Simulation summary

Pt2S2SeTe (P2/m), neutral point defect V_Pt (next to 4 S and 2 Se), 24 atoms per supercell, pure elements as reference / optB88-vdW (remark: doubtful: it includes the strain energy of another functional's geometry) / E_form 2.0 eV
Ta2CrRu (Fm-3m), neutral Ru vacancy, 32-atom cell, from the pure elements / GGA-PBEsol / E_form 2.9 eV
PdPt6Mo (P4/mmm), neutral point defect Pd_Mo, 32 atoms per supercell, pure elements as reference / rev-vdW-DF2 (remark: doubtful: it includes the strain energy of another functional's geometry) / E_form 1.0 eV
GaIrFe6 (R-3m), neutral point defect V_Ir, 32 atoms per supercell, pure elements as reference / PET-OMat-S (machine-learned potential) / E_form 2.1 eV
RhCrTi2 (P4/mmm), neutral point defect V_Cr, 32 atoms per supercell, pure elements as reference / r2SCAN-L (remark: doubtful: it includes the strain energy of another functional's geometry) / E_form 1.8 eV
Mo3Ti5C2N2 (C2), neutral point defect V_Mo (next to 1 C and 2 N), 36 atoms per supercell, pure elements as reference / PET-OMAD-S (machine-learned potential) / E_form 2.9 eV
Al2WTa5C4 (P-3m1), neutral point defect B_i, 48 atoms per supercell, pure elements as reference / MACE-MPA-0 (machine-learned potential) / E_form 0.9 eV
Pt3SSe3Te2 (Cm), neutral Pt vacancy (next to 5 Se and 1 Te), 27-atom cell, from the pure elements / r2SCAN+D3(BJ)-ATM (remark: doubtful: it includes the strain energy of another functional's geometry) / E_form 2.4 eV
ZnB2CrO6 (R-3), neutral point defect V_Cr, 40 atoms per supercell, pure elements as reference / r²SCAN / E_form 11.7 eV
Ti3Ta2NbRu6 (I4mm), neutral Ru vacancy (site 1 of 3), 24-atom cell, from the pure elements / HSE (remark: doubtful: it includes the strain energy of another functional's geometry) / E_form 2.0 eV
Zn2AgCa2P3 (P6_3/mmc), neutral point defect P_Zn, 48 atoms per supercell, pure elements as reference / HSE (remark: doubtful: it includes the strain energy of another functional's geometry) / E_form 3.0 eV
AlMg3Sr4 (P4/mmm), neutral point defect Al_i, 32 atoms per supercell, pure elements as reference / r2SCAN+SOC (remark: doubtful: it includes the strain energy of another functional's geometry) / E_form 1.0 eV